cubic diamond (carbon), Hf_C, neutral charge state by PBEsol (remark: from a small supercell, whose images affect the defect strongly) → shortest Hf–C distance around Hf (×3) 1.87 Å, stretching force constant between hafnium and each of its 3 nearest carbon atoms 37.8 eV/Å², separation between hafnium and its 4th closest neighboring carbon atom 2.10 Å, bond-stretching force constant k between Hf and its 4th closest C atom 16.8 eV/Å²
4H-carborundum, Hf_C, 4H structure, Hf relaxed to an interstitial-like position next to the vacant hexagonal carbon site, defect charge +2 by HSE06 (remark: from a small supercell, whose images affect the defect strongly) → distance r(Hf–C) to the 2 nearest C atoms adjacent to Hf or to its site before relaxation 2.18 Å, Hf–C stretching force constant for the 2 nearest C atoms among the neighbors of Hf and of its initial site 10.9 eV/Å², d(Hf–Si) for the nearest Si atom among the neighbours of Hf and of its original site 2.29 Å, Hf–Si bond-stretching force constant (closest Si atom among the neighbours of Hf and of its original site) 19.7 eV/Å², length of each of the 2nd through 3rd shortest Hf–Si contacts, counting neighbors of Hf and of its unrelaxed position 2.39 Å, Hf–Si bond-stretching force constant k (2nd–3rd closest Si among the neighbours of Hf and of its original site) 15.5 eV/Å²